First-principles data

Si at the Σ13 (431) symmetric tilt grain boundary about [-111] in bcc Mo, one solute atom per 1.01 nm²; DFT-PBEsol (remark: the same calculation in r2SCAN missed its lab check); segregation energy at the preferred site with respect to the substitutional position in bulk Mo (negative = exothermic) -0.70 eV